Ta$_{4}$Fe$_{3}$CoSi$_{4}$ (#6) | r2SCAN+rVV10 | G-modulus: 126 GPa | elastic modulus (E): 316 GPa
Zr$_{30}$BeIn$_{4}$Bi$_{18}$N (#157) | DFT (PBEsol) | G-modulus: 57 GPa | elastic modulus (E): 145 GPa
Ba$_{2}$VAs$_{3}$ (#62) | DFT (r2SCAN) | G-modulus: 22 GPa | elastic modulus (E): 56 GPa
BeAlCrO$_{4}$ (#91) | DFT (r2SCAN) | G-modulus: 145 GPa | elastic modulus (E): 356 GPa
ZnGaAsTe (#164) | r2SCAN+rVV10 | G-modulus: 12 GPa | elastic modulus (E): 32 GPa
Ta$_{2}$O$_{5}$ (#62) | DFT (r2SCAN) | G-modulus: 79 GPa | elastic modulus (E): 201 GPa [experiment: Ta2O5 (phase not stated): shear modulus 58 GPa (effective C44 of textured sputtered film, surface acoustic waves), Young's modulus 117 GPa (solid (dense) thin film)]
BaCdAlF$_{7}$ (#13) | r2SCAN+rVV10 | G-modulus: 30 GPa | elastic modulus (E): 80 GPa
Pd2PtAl6 (Immm) | DFT (r2SCAN) | G-modulus: 40 GPa | elastic modulus (E): 108 GPa
Ti$_{2}$Co$_{3}$Ni$_{3}$ (#194) | DFT (r2SCAN) | G-modulus: 84 GPa | elastic modulus (E): 222 GPa
Cs$_{2}$MgS$_{3}$ (#2) | DFT (PBEsol) | G-modulus: 6 GPa | elastic modulus (E): 15 GPa
CsInSe$_{2}$ (#15) | r2SCAN+rVV10 | G-modulus: 10 GPa | elastic modulus (E): 26 GPa
TiAlGe (#129) | DFT (r2SCAN) | G-modulus: 72 GPa | elastic modulus (E): 178 GPa
Sr$_{2}$PtO$_{4}$ (#61) | DFT (r2SCAN) | G-modulus: 46 GPa | elastic modulus (E): 123 GPa
Sc5Te4Se4 (P2/m) | r2SCAN+rVV10 | G-modulus: 12 GPa | elastic modulus (E): 31 GPa
K$_{3}$CaHP$_{2}$O$_{8}$ (#12) | DFT (r2SCAN) | G-modulus: 35 GPa | elastic modulus (E): 87 GPa
TaNCl$_{2}$ (#176) | r2SCAN+rVV10 | G-modulus: 18 GPa | elastic modulus (E): 43 GPa
Al$_{3}$RhO$_{6}$ (#7) | DFT (r2SCAN) | G-modulus: 137 GPa | elastic modulus (E): 347 GPa
Au$_{2}$In$_{3}$Sn (#224) | DFT (r2SCAN) | G-modulus: 22 GPa | elastic modulus (E): 60 GPa
Ag$_{15}$ZnSiP$_{15}$N$_{32}$ (#82) | DFT (PBEsol) | G-modulus: 83 GPa | elastic modulus (E): 219 GPa
Ba2Fe2SiO7 (P21) | r2SCAN+U | G-modulus: 37 GPa | elastic modulus (E): 97 GPa
HfSi$_{2}$N$_{4}$ (#164) | DFT (r2SCAN) | G-modulus: 84 GPa | elastic modulus (E): 196 GPa
GeTe$_{2}$ (#186) | r2SCAN+D4 | G-modulus: 4 GPa | elastic modulus (E): 10 GPa
TbCrSi (Pnma) | DFT (r2SCAN) | G-modulus: 55 GPa | elastic modulus (E): 135 GPa
Cs$_{7}$LaIr$_{6}$O$_{21}$ (#194) | DFT (PBEsol) | G-modulus: 20 GPa | elastic modulus (E): 55 GPa